Simulation summary

LDA run on RbBeAs in P-6m2 finished: calculated Eg^dir = 0.566 eV